crystal, system, theory, remark, kinetic energy of the substrate at t = 1.2 fs [eV], kinetic energy of the substrate at t = 7.1 fs [eV], kinetic energy of the substrate at t = 13 fs [eV], kinetic energy of the substrate at t = 19 fs [eV], kinetic energy of the substrate at t = 26.9 fs [eV], kinetic energy of the substrate at t = 31.4 fs [eV]
"β-Si3N4(0001) with 6.0 NH2 and 6.0 NH groups per nm², F-substituted at 4.0 NH2 sites per nm²", "one impact of a neutral 25 eV Ar atom, θ = 0° from the surface normal, impact parameter b = 1.43 Å (F, depth 0.2 Å) and 1.64 Å (H, depth 0.8 Å), T_slab = 0 K, depth = 0 at the topmost host atom, negative above", r2SCAN molecular dynamics, "one trajectory, not a mean", 0.00, 0.00, 0.03, 0.75, 4.77, 7.44